[r²SCAN] Na2PdC2 (P-3m1): per-axis rms displacement of Na atoms from equilibrium at 298 K = 0.160 Å, per-axis rms displacement of Pd atoms from equilibrium at 298 K = 0.127 Å, per-axis rms displacement of C atoms from equilibrium at 298 K = 0.123 Å
[HSE06+SOC] Ca₃As₂P (P-62m): thermoelectric power of the undoped crystal at 300 K = -411 μV/K, thermoelectric power of the undoped crystal at 600 K = -275 μV/K, thermoelectric power of the undoped crystal at 900 K = -225 μV/K
[r²SCAN] SrPd(SeO₃)₂ (C2/c): valence-band Fröhlich constant = 3.45, h⁺ polaron binding energy = 159 meV, hole-polaron mass m_pol = 4.3 m₀, mean longitudinal optical phonon energy = 43 meV
[r2SCAN+U] Ba₃Mn₂ZrO₉ (P6₃/mmc): Ba-projected ⟨ω_ph⟩ = 107 1/cm, Mn-projected ⟨ω_ph⟩ = 339 1/cm, Zr-projected ⟨ω_ph⟩ = 232 1/cm, O-projected ⟨ω_ph⟩ = 405 1/cm
[r²SCAN] half-Heusler TiIrSb (F-43m), at 300 K: median mean free path Λ of thermal energy carriers = 87 nm, median speed of heat-carrying phonons = 2.5 km/s, median phonon scattering time for heat-carrying modes = 34 ps
[r2SCAN+U and HSE06] ScAlV₂O₆ (P1) (remark: signs depend on the cell's orientation): e31 = 0.29 C/m², e32 = 0.11 C/m², e33 = -0.08 C/m², e34 = -0.27 C/m², e35 = -0.05 C/m², e36 = -0.09 C/m²
[r2SCAN and r2SCAN+rVV10] Sc₂GeTe₄ (C2/m): highest polar longitudinal optical phonon frequency = 259 1/cm
[r2SCAN+rVV10] ordered Ga₀.₅Al₀.₅Sb (I-42d), at a temperature of 300 K: median mean free path Λ of thermal energy carriers = 1300 nm, median speed of heat-carrying phonons = 2.4 km/s, median phonon scattering time for heat-carrying modes = 490 ps
[r²SCAN] Sc5GeTe4 (I4/m): percent change in lattice parameter a per 1% change in volume = 0.36, percent expansion of the c axis for 1% volume expansion = 0.28
[r²SCAN] Nb2Se9 (P-1): square root of the 1D mean-square displacement of Se at 0 K = 4.7 pm, square root of the 1D mean-square displacement of Se at 300 K = 13.6 pm, square root of the 1D mean-square displacement of Nb at 0 K = 3.6 pm, square root of the 1D mean-square displacement of Nb at 300 K = 10.7 pm
[HSE06+SOC] CsTeF₅ (Pnma), electrons: S (900 K, doping 1e+18 cm⁻³) = -644 μV/K, S (900 K, doping 1e+19 cm⁻³) = -446 μV/K, S (900 K, doping 1e+20 cm⁻³) = -253 μV/K, S (900 K, doping 1e+21 cm⁻³) = -82 μV/K
[HSE06+SOC] RbInTe2 (I4/mcm), holes: S (900 K, doping 1e+18 cm⁻³) = 687 μV/K, S (900 K, doping 1e+19 cm⁻³) = 489 μV/K, S (900 K, doping 1e+20 cm⁻³) = 295 μV/K, S (900 K, doping 1e+21 cm⁻³) = 116 μV/K
[r²SCAN] LiYP4O12 (C2/c) (remark: without LO-TO splitting): highest Γ-point phonon frequency = 1323 1/cm
[r2SCAN+rVV10] SrCaMgAs2 (Cmc21): per-axis rms displacement of Sr atoms from equilibrium at 0 K = 0.047 Å, per-axis rms displacement of Ca atoms from equilibrium at 0 K = 0.052 Å, per-axis rms displacement of Mg atoms from equilibrium at 0 K = 0.057 Å, per-axis rms displacement of As atoms from equilibrium at 0 K = 0.044 Å
[r2SCAN+rVV10] Ba₂MnHfSe₅ (Cmc2₁), at a temperature of 300 K: median mean free path Λ of thermal energy carriers = 21 nm, median speed of heat-carrying phonons = 1.6 km/s, median phonon scattering time for heat-carrying modes = 12 ps
[r2SCAN+rVV10] LaSe₂ (P2₁/c), at a temperature of 600 K: phonon thermal conductivity along the a axis = 1.4 W/m·K, κ_L,b = 1.4 W/m·K, c-axis phonon thermal conductivity k_ph = 1.3 W/m·K